DFT results

With GGA-PBEsol, we obtain for CSTa2 (space group Amm2) (under biaxial strain of +0.8% in the (001) plane) a distance from C to its farthest first-shell neighbor of 2.299 Å and a (001) out-of-plane strain of -0.895 %.

Calculations on CHf2N3Zr2 (space group Imm2) (under biaxial strain of +1% in the (010) plane) with GGA-PBEsol yield a distance from C to its farthest first-shell neighbor of 2.297 Å and a (010) out-of-plane strain of -0.349 %.